Computed values

* Mg2Pt6C (Fm-3m): SCAN+rVV10 formation energy -0.51 eV/atom
* TaOsP (P-62m): TM (remark: doubtful: it includes the strain energy of another functional's geometry) formation energy -0.59 eV/atom
* MgFe2O3 (Immm): LDA (remark: doubtful: it includes the strain energy of another functional's geometry) formation energy -1.68 eV/atom
* BaHOBr (No. 186): SevenNet-l3i5 (machine-learned potential) formation energy -2.05 eV/atom
* C3ClN (P21/m): vdW-DF3-opt1 formation energy 0.65 eV/atom
* Ag3AlGa2O6 (No. 12): PBEsol+D3(BJ) (remark: doubtful: it includes the strain energy of another functional's geometry) formation energy -1.58 eV/atom
* Fe6Ni3SiGe2 (Imm2): r2SCAN formation energy -0.18 eV/atom
* LuSbCl6 (No. 5): MACE-MPA-0+D3(BJ) (machine-learned potential) formation energy -1.79 eV/atom
* Mg2GeSiN4 (I-4): LDA+SOC (remark: doubtful: it includes the strain energy of another functional's geometry) formation energy -1.17 eV/atom
* ScSbFe2O6 (No. 146): LDA (remark: not the ground state; doubtful: it includes the strain energy of another functional's geometry) formation energy -1.91 eV/atom
* Zr2GeAsTe2 (No. 115): r2SCAN+D3(BJ) formation energy -0.97 eV/atom
* CuInGa4Se8 (No. 111): PBEsol formation energy -0.52 eV/atom